Formula & Case & Method & Result \\
\hline
the gas-phase ligand exchange Pt(acac)2 + AlH3 → PtH(acac) + AlH2(acac) & acac: acetylacetonate & ωB97X-D3(BJ) & bond length r(Pt–O) (reactant 1, reacting bond) 1.99 Å; Mayer bond order of the reacting Pt-O bond in the first reactant 1.21; q(Pt) (Hirshfeld, reactant 1) 0.34 e; R_Al–H (reacting bond in reactant 2) 1.59 Å; Mayer bond index for the Al-H bond that reacts in the second reactant 0.95; aluminum partial charge in reactant 2 (Hirshfeld scheme) 0.49 e \\
product complex of the gas-phase protolysis Pt(acac)2 + HCl → Pt(acac)Cl + Hacac & singlet; Hacac: acetylacetone (enol), acac: acetylacetonate & ωB97X-D3(BJ) & r(Pt–O) of the scissile bond 3.24 Å; Pt-O Mayer bond order (bond broken by the reaction) 0.04; r(H–Cl) of the scissile bond 2.95 Å; H-Cl Mayer bond order (bond broken by the reaction) 0.00; d(Pt–Cl) for the bond formed by the reaction 2.27 Å; Mayer bond order of the Pt–Cl bond formed in the reaction 0.88 \\
gaseous Pt(O2CH)2 & name: bis(formato)platinum & ωB97X-D3(BJ) & central atom–ligand distance d(Pt–O) 2.054 Å; smallest O–Pt–O bond angle 63 degrees; maximum O-Pt-O angle 180 degrees \\